intermetallic Mg8Ag2Au (C2/m, monoclinic) / r2SCAN / G 24.2 GPa / crystallographic density Dx 4.58 g/cm³ / bulk modulus (K) 49.9 GPa / ratio of bulk to shear moduli (K/G) 2.13